Formula & Symmetry & Case & Method & Remark & Result \\
\hline
the reaction CHOH* → HCO* + H* on Si-terminated HfSi(210) (axes b < c < a) & - & - & r2SCAN+rVV10//rev-vdW-DF2 & not checked against measurements & reaction energy with each species adsorbed separately -0.46 eV \\
a-In–Ga–Zn–O with cation ratio In:Ga:Zn = 2:1:2 & - & In atom (bonded to 6 O; 2.67 Å from the defect) at interstitial H (charge +1; as a hydroxyl; nearest metals In at 2.6 Å, Zn at 2.7 Å, In at 2.7 Å, Ga at 2.7 Å and In at 3.0 Å) & HSE06 on r2SCAN geometries & such values missed their lab check, which had only other elements; a learned potential made the glass & ¹¹⁵In quadrupolar coupling constant C_Q -106 MHz \\
the reaction SiH3CH3* → CH3* + SiH3* on Si-terminated MnP-type RhSi(011) (axes b < a < c) precovered with 20.2 Rh per nm² & - & 1.58 nm² cell & rev-vdW-DF2 & this method missed its lab check on clean surfaces' barriers; the path may rise further; only an estimate, as no saddle converged; further bonds break past the saddle & transition-state energy relative to the separately adsorbed products 1.51 eV; apparent activation energy relative to the gas-phase reactant -1.18 eV \\
wurtzite Al$_{0.67}$Sc$_{0.33}$N(0001) film sandwiched between two Pt(111) electrodes under short-circuit boundary conditions & - & 8 cation planes thick, ordered alloy with zigzag chains of the rarer cation, fcc Pt strained to fit the film, abrupt single-domain model, with Nb in place of the metal of the electrode's first plane at its top interface & TASK on r2SCAN+rVV10 geometries & not checked against measurements; an electrode reconstructed & change in mean electron barrier of both interfaces on polarization reversal (P$_{up}$ − P$_{down}$) 0.24 eV \\
Ru & P6$_{3}$/mmc & ordered alloy with iridium at a site fraction x = 1/16 on the ruthenium sublattice, P-6m2 Ru$_{15}$Ir cell, zero net charge, [0001] tensile loading, transverse and shear stresses relaxed & r²SCAN & - & ε$_{trans}$ (⊥ load, ⊥ [2-1-10]) at ε$_{axial}$ = +1% -0.2 %; ε$_{trans}$ (⊥ load, ⊥ [2-1-10]) at ε$_{axial}$ = +2.5% -0.5 %; ε$_{trans}$ (⊥ load, ⊥ [2-1-10]) at ε$_{axial}$ = +5% -1.0 %; ε$_{trans}$ (⊥ load, ⊥ [2-1-10]) at ε$_{axial}$ = +7.5% -1.3 %; ε$_{trans}$ (⊥ load, ⊥ [2-1-10]) at ε$_{axial}$ = +8.8% -1.5 %; ε$_{trans}$ (⊥ load, ⊥ [2-1-10]) at ε$_{axial}$ = +10% -1.7 % \\
acetylacetone (enol) adsorbed on bare α-Al2O3(1-102) & - & coverage 0.82 per nm², reacted: split into C5H7O2 (on Al) and H (on O), 1 O-H bond opened & r2SCAN+rVV10 & other products may be lower & energy of reactive adsorption from the gas phase, negative for exothermic adsorption -3.03 eV \\
HfO$_{2}$ with an interfacial layer of SiO$_{2}$ on Si$_{0.75}$Ge$_{0.25}$(001) strained to match silicon & - & Si atom (bonded to 1 O at 1.61 Å, 1 Br at 2.23 Å and 2 Ge at 2.36 to 2.37 Å; bonded to the added Br; 0.4 Å into the Si0.75Ge0.25 from the Si0.75Ge0.25/SiO2 interface at the channel's lower face) at a Si dangling bond (backed by two Ge and one O) with added Br (charge 0; 0.6 Å into the amorphous SiO2 from the Si0.75Ge0.25/SiO2 interface at the channel's lower face) in a stack & r2SCAN ΔSCF on HSE06 geometries & atoms' shifts narrowly missed their lab check; one small model of the interface; the alloy is an ordered stand-in; the frozen core made Si's shifts 12% too large in test molecules & E$_{B}$(Si 2p) − ⟨E$_{B}$⟩(Si 2p inside defect-free Si$_{0.75}$Ge$_{0.25}$) 1.73 eV \\
ZrF$_{4}$(g) + 3 SiH$_{3}$CH$_{3}$(g) → ZrSi$_{2}$(s) + SiF$_{4}$(g) + 3 H$_{2}$(g) + 3 CH$_{4}$(g) & - & - & optB88-vdW//rev-vdW-DF2 & this method missed its lab check, putting depositions too far uphill & electronic energy of reaction -1.51 eV; free energy change of the reaction at 200 °C, 1 bar of each gas -2.56 eV; free energy change of the reaction at 300 °C, 1 bar of each gas -2.79 eV; free energy change of the reaction at 400 °C, 1 bar of each gas -3.02 eV \\
AlN & F-43m & Al-site Sn at the (111) ISF, charge state +1 & r2SCAN (VASP) & - & net atomic charge of Sn from Bader analysis, site nearest the fault plane 2.0 e; d$_{min}$(Sn–N) at the site closest to the fault plane 2.031 Å; distance of the Sn atom from its nominal position when occupying the site nearest the fault plane 0.00 Å; Q$_{Bader}$(Sn), far from the fault 2.0 e; smallest tin–nitrogen separation well away from the fault 2.036 Å; off-center displacement of Sn far from the fault 0.01 Å \\
bare NiSi (010) substrate (Pnma axes, b < a, c) & - & In atom (bonded to Cl, and to Si of the surface) of intact adsorbed InCl3, surface concentration Γ = 0.89 nm⁻² & RPBE ΔSCF on r2SCAN+rVV10 geometries & its lab check passed, but had no case like this; the thin slab distorts; the surface is metastable, as it has a lower form; partly dissociated, with a bond stretched by over 18%; its calibration, in a metal, may not carry over; at best metastable, as a reacted form is lower & In 3d5/2 core-level binding energy relative to E$_{F}$ (calibrated against one experimental peak) 444.33 eV \\
amorphous In-Zn-O with In:Zn = 5:1 & - & Zn atom (bonded to 5 O; 3.48 Å from the defect) at an O vacancy holding two H (charge +2; as one H on metal and a hydroxyl; the missing O was bonded to 3 In; nearest metals In at 2.0 Å, In at 2.1 Å, In at 2.3 Å, Zn at 3.4 Å and In at 3.6 Å) & r²SCAN & such values missed their lab check; a learned potential made the glass & zinc-67 quadrupolar coupling C_Q -17.7 MHz; electric-field-gradient (EFG) asymmetry η 0.47 \\
the reaction Ru(C6H6)(chd)* → Ru(C6H6)* + chd* on Al-terminated RuAl(100) precovered with 22.3 Ru per nm² & - & 1.61 nm² cell, chd: 1,3-cyclohexadiene & r2SCAN+rVV10//rev-vdW-DF2 & the same calculation in rev-vdW-DF2 missed its lab check on clean surfaces' barriers; the search may have missed a lower arrangement of the layer; no saddle, and the path may rise further & E$_{max}$ of the proposed path vs. gas-phase reactant -5.20 eV \\
the aqueous cleavage of the Si-N bond of Si(NH2)3-NH2 (a cluster model of silicon nitride) by F⁻ & - & 1 further explicit water, etchant at 1 mol/L, associative path & r2SCAN-D4/SMD//B3LYP-D4 & this method missed its lab check; with so few waters the separated reactants lie too high, so the etchant seems too reactive & Gibbs energy change ΔG for forming the prereaction complex from the separated reactants at 25 °C 14.1 kJ mol⁻¹; G(TS1) − G(separated reactants) for Si–F formation at 25 °C 45.4 kJ mol⁻¹; ΔG of the first intermediate (adduct) vs. separated reactants at 25 °C 21.6 kJ mol⁻¹; relative Gibbs energy of TS2 (hydrogen transfer, 25 °C, separated reactants as zero) 17.6 kJ mol⁻¹; second-intermediate free energy referenced to the free reactants (adduct, 25 °C) 21.2 kJ mol⁻¹; G$_{rel}$ of the 3rd TS (Si-N bond-breaking step, T = 25 °C, zero at isolated reactants) 54.2 kJ mol⁻¹ \\
adsorbate-free NiAl(110) & - & ordered monolayer of the thiol C8H18S (R-SH → RS* + ½ H2, R = octyl) & r2SCAN+rVV10 on rev-vdW-DF2 geometries & not checked against measurements; a small difference, which magnifies errors & reaction energy per additional molecule as coverage goes from 3.46 to 4.33 nm⁻² (negative if favourable) -1.7 eV \\
aqueous conversion of [Ca(C2HO4)(H2O)6]⁺ (dodecahedral, singlet, ligand bound by 2 carboxyl O, protonated at carboxyl O) to [Ca(C2HO4)(H2O)5]⁺ (pentagonal bipyramidal, singlet, ligand bound by 2 carboxyl O, protonated at carboxyl O) & - & balanced by liquid water; ligand, in any protonation state: oxalate & ωB97M-V/SMD//B3LYP-D4 with no outer waters & not checked against measurements & standard Gibbs free energy change at 25 °C -0.8 kJ mol⁻¹ \\
polar Pca2₁ phase of HfO$_{2}$ with 3.12 cat.% Be and compensating vacancies on 1.56% of O sites & - & (111) thin film, in-plane biaxial strain +2%, one Hf$_{31}$BeO$_{63}$ quasirandom supercell, homogeneous ferroelectric switching along the polar/spacer layer-exchange path & r2SCAN+rVV10 & not checked against measurements & relative energy of the reversed state (initial state = 0, dopants not redistributed) 0.7 meV per formula unit; spontaneous polarisation along c, taken as half the switched charge 41.4 μC/cm2; P$_{s}$ along the film normal 23.6 μC/cm2 \\
bixbyite In$_{2}$O$_{3}$ & Ia-3 & defect pair of a N-for-O substitution and a W-for-In substitution, energetically preferred configuration in each charge state & r²SCAN & the pair may not be bound; not checked against measurements & relaxation volume in charge state +4 with the Fermi level at the valence band maximum 9.0 Å³; relaxation volume in charge state +4 with the Fermi level at the conduction band minimum 30.6 Å³; minimum dE_f/dε over defect orientations for biaxial tensile strain in the (001) plane, q = +4, E$_{F}$ at the VBM -138 meV/%; (dE_f/dε_∥)_max over orientations, (001) biaxial strain, tension positive, q = +4, E$_{F}$ = E$_{VBM}$ -63 meV/%; strain sensitivity of the defect formation energy under [110] uniaxial tensile stress, signed minimum over orientations (q = +4, Fermi level at VBM) -61 meV/%; formation energy change per unit tensile strain under [110] uniaxial stress, highest value over orientations, q = +4, E$_{F}$ at the valence band maximum 4 meV/% \\
Al-site Mo at the [1-10] symmetric tilt Σ3 (111) grain boundary in CsCl-type RhAl & - & A = 0.61 nm² per solute & r²SCAN & not checked against measurements; the fracture surfaces are metastable & free-surface minus interface segregation energy per solute atom (Rice-Wang, negative = embrittling), with the most stable site on either fracture surface -1.44 eV; change in work of separation per area, solute in the most favourable surface site on either side of the fracture -0.38 J m-2; free-surface segregation energy ΔE$_{seg}$^FS in RhAl, relative to the solute on a substitutional bulk site, for the most stable site on either fracture surface (negative = segregation favored) -1.70 eV \\
gaseous Se(OH)(OtBu) & - & name: (tert-butoxo)(hydroxo)selenium & CCSD(T)//ωB97X-D3(BJ) & not checked against measurements & vertical ionization energy 8.59 eV; first adiabatic ionization energy 8.15 eV; adiabatic electron affinity 0.70 eV; vertical detachment energy (VDE) of the anion 2.65 eV \\
amorphous InGaZnO$_{4}$ with 6.9 OH/nm² & - & band of the Hf-O stretch of OH bonded to Hf and In (mixed with the In-O stretch of OH bonded to Hf and In; one mode per cell) at the reacting site after the step O-HfCl3* + H2O → O-HfCl2(OH)* + HCl (earlier: HfCl4 binds at O-H and loses Cl as HCl), 1.2 nm² surface cell & r2SCAN+rVV10 & such values missed their lab check in r2SCAN+rVV10; one small patch, and a learned potential made the glass; other bonds also changed, which the equation doesn't show; the product may have lower forms; less sure, as it couples to atoms that were held & wave number (harmonic) 358 cm⁻¹; harmonic frequency ω of the deuterated analog (D for H) 362 cm⁻¹ \\
Si nitride Si-N bond cleavage by H$_{2}$F$_{3}$⁻ (Si(NH$_{2}$)(OH)$_{2}$-N(SiH$_{3}$)$_{2}$ cluster, aqueous phase) & - & 3 additional explicit water molecules, 1 M etchant, associative mechanism & PBE0-D3(BJ)/SMD//B3LYP-D4 & this method missed its lab check; in ωB97M-V/SMD it lies below a neighboring minimum, so is no barrier from that side & TS4 Gibbs energy ΔG referenced to the separate reactants at 25 °C (Si–N bond rupture) -22.7 kJ mol⁻¹ \\
zinc-blende GaAs & - & Au-for-Ga substitution, charge 0, spin 1, about C3v symmetry, nucleus: Ga with 4 As at 2.43 to 2.45 Å, 4.12 Å from the atom with the most spin, mean of 3 alike & PBEsol on HSE06 geometries & the ground state is unsure; sensitive to the k-mesh & Voronoi spin population of the atom 0.004 electrons \\
Hf$_{2}$Si$_{2}$O$_{5}$N$_{2}$ glass & - & one He atom, at one cell's bottleneck, in a ring of 2 Hf, 2 Si, 1 N and 3 O atoms, centred 1.87 Å from the nearest atom of the undisturbed glass, closest contact He to O 2.06 Å & PBE0-D3(BJ) on r2SCAN+rVV10 geometries & not checked against measurements; a learned potential made the glass & E$_{a}$ for permeation (highest transition state on the easiest route through the glass vs. the free gas) 1.36 eV; bottleneck energy of the easiest diffusion path through the glass, relative to the most stable site 1.42 eV \\
a-In–Ga–Zn–O with cation ratio In:Ga:Zn = 1:2:1 & - & O atom (bonded to 1 In, 1 Ga and 1 Zn at 1.82 to 2.11 Å), sample 8, generated by quenching, no defect introduced & r2SCAN with semicore states & such values missed their lab check; a learned potential made the glass & nuclear quadrupole coupling constant C_Q of ¹⁷O 4.28 MHz \\